r2SCAN, for the best-conducting or the mean polarisation gives the platinum telluride Pt3Te2 (space group R32, No. 155) (remark: above a zero of ε1 at 0.58 eV that is too damped to count) a lowest plasmon excitation energy (polarization-averaged or polarized along the best-conducting direction) of 19.03 eV.

r2SCAN, for the best-conducting or the mean polarisation predicts that the scandium indium sulfide Sc2In2S (space group R-3m, No. 166) has a lowest plasmon excitation energy (polarization-averaged or polarized along the best-conducting direction) of 12.51 eV.

r2SCAN, for the best-conducting or the mean polarisation gives Li2AuSn (space group F-43m) a lowest plasmon excitation energy (polarization-averaged or polarized along the best-conducting direction) of 2.27 eV.

PBEsol, for the best-conducting or the mean polarisation predicts that the yttrium bismuth telluride Y4Bi3Te (space group I4/mmm, No. 139) (wavelength: 555, thickness: 200) (remark: above a zero of ε1 at 0.79 eV that is too damped to count) has a lowest plasmon excitation energy (polarization-averaged or polarized along the best-conducting direction) of 14.64 eV.

r2SCAN, for the best-conducting or the mean polarisation predicts that the calcium lanthanum germanide CaLaGe3 (space group Fmmm, No. 69) (remark: above a zero of ε1 at 0.42 eV that is too damped to count) has a lowest plasmon excitation energy (polarization-averaged or polarized along the best-conducting direction) of 13.25 eV.

r2SCAN, for the best-conducting or the mean polarisation gives the Nd-Mg-Cu compound NdMgCu4 (space group F-43m, No. 216) a lowest plasmon excitation energy (polarization-averaged or polarized along the best-conducting direction) of 12.48 eV.

r2SCAN, for the best-conducting or the mean polarisation predicts that the zirconium niobium antimonide ZrNbSb (space group I4/mmm, No. 139) (remark: above a zero of ε1 at 0.68 eV that is too damped to count) has a lowest plasmon excitation energy (polarization-averaged or polarized along the best-conducting direction) of 18.19 eV.

r2SCAN, for the best-conducting or the mean polarisation gives the manganese rhodium arsenide MnRhAs (space group P-62m, No. 189) (remark: above a zero of ε1 at 0.32 eV that is too damped to count) a lowest plasmon excitation energy (polarization-averaged or polarized along the best-conducting direction) of 20.70 eV.

r2SCAN+rVV10, for the best-conducting or the mean polarisation predicts that CHf4N (space group I4_1md, No. 109) (remark: above a zero of ε1 at 1.18 eV that is too damped to count) has a lowest plasmon excitation energy (polarization-averaged or polarized along the best-conducting direction) of 18.10 eV.

r2SCAN+rVV10, for the best-conducting or the mean polarisation predicts that Ba4Sn2Bi5 (space group P2/m) has a lowest plasmon excitation energy (polarization-averaged or polarized along the best-conducting direction) of 10.43 eV.

r2SCAN, for the best-conducting or the mean polarisation predicts that the La-Rh-Au compound La2RhAu (space group P2_1/m, No. 11) (remark: above a zero of ε1 at 1.46 eV that is too damped to count) has a lowest plasmon excitation energy (polarization-averaged or polarized along the best-conducting direction) of 11.15 eV.

r2SCAN+rVV10, for the best-conducting or the mean polarisation gives the manganese carbide Mn5C2 (space group C2/c, No. 15) (remark: above a zero of ε1 at 0.29 eV that is too damped to count) a lowest plasmon excitation energy (polarization-averaged or polarized along the best-conducting direction) of 19.40 eV.